First-principles data

rev-vdW-DF2 run on tantalum tungsten sulfide TaWS₄ (space group Pmmn) finished: density of states within about 0.4 eV of the Fermi level = 0.449 states/eV per atom
DFT-PBEsol run on TiIrGe (space group Pnma) finished: density of states within about 0.4 eV of the Fermi level = 0.676 states/eV per atom